DFT results

According to HSE06 with spin-orbit coupling, Ba₂AsF (P2₁/c) has a relative weight of the Rashba component in the HSE06 conduction-band-edge spin texture of 0.00 %, a ΔE_valley (VBM, HSE06) of 0.000 meV and a difference between the minimum direct gap and the fundamental gap (HSE06+SOC) of 0.10 eV. At the HSE06 with spin-orbit coupling level, Mg4As2O (I4/mmm) shows a relative weight of the Rashba component in the HSE06 conduction-band-edge spin texture of 0.00 %, a ΔE_valley (VBM, HSE06) of 0.000 meV and a difference between the minimum direct gap and the fundamental gap (HSE06+SOC) of 0.35 eV.